Computed values

formula  system  functional  remark  average length of the stretching bonds [Å]  Cartesian harmonic force constant k coupling the two atoms along their bond [eV/Å²]  H···N hydrogen bond distance [Å]
NH2-terminated α-cristobalite SiO2(101) (4.9 NH2/nm²)  band of the N-H stretch of weakly hydrogen-bonded NH2 bonded to Hf and Si (the lower in wavenumber of 2 such; one mode per cell) at the reacting site after the step N-H* + Hf(NEtMe)4 → N-Hf(NEtMe)3* + HNEtMe, 1.6 nm² per periodic cell  r2SCAN+rVV10  one of several forms of this termination; the product may have lower forms  1.027  36.8  2.35